DFT results

formula & symmetry & case & method & remark & surface energy per unit area [J/m^2] \\
\hline
Ta2PdAl3 & P6_3/mmc, #194 & (10-10) facet, 4.5 Å film & r2SCAN & - & 2.3 \\
Pd4AuIn & C2/m, #12 & (100) facet, 12.6 Å film & PBEsol & - & 1.8 \\
SrLaAu3 & Cmcm & (001) surface, 9.1 Å film & r2SCAN & - & 0.9 \\
TaCu & P4/nmm, #129 & (101) facet, 10.4 Å film & WC & doubtful: it includes the strain energy of another functional's geometry & 2.5 \\
V2Se3 & Cm, #8 & (010) facet, 20.6 Å film & MACE-MPA-0 (machine-learned potential) & - & 0.2 \\
V5RhPt4 & P4/mmm, #123 & (101) facet, 10.6 Å film & PBEsol & doubtful: the cell, or its vacuum, may be too small for this result & 2.9 \\
CdZn3S4 & R3m, #160 & (11-20) facet, 7.7 Å film & HSE06 & - & 0.4 \\
CdZn4Te5 & I-4, #82 & (100) facet, 14.6 Å film & HSE06 & - & 0.5 \\